DFT results

Compound	Space group	Theory	Result
RbInTe2	R-3m	AFQMC on cohesion (against r2SCAN+rVV10)	AFQMC correction to the cohesive energy -0.10 eV per atom
orthorhombic MnTh2N3	Immm	r2SCAN, harmonic	lowest zone-center optical phonon frequency from r2SCAN (imaginary modes shown as negative) 104 cm⁻¹; highest optical phonon frequency at the Gamma point calculated with r2SCAN without LO/TO splitting 692 cm⁻¹; r2SCAN minimum phonon frequency ω_min over cell-doubling modes (< 0 if imaginary) 68 cm⁻¹; phonon ω_min (r2SCAN, negative if imaginary, else 0) 0 cm⁻¹; maximum phonon frequency (r2SCAN) 783 cm⁻¹; first moment of the normalized r2SCAN phonon density of states 292 cm⁻¹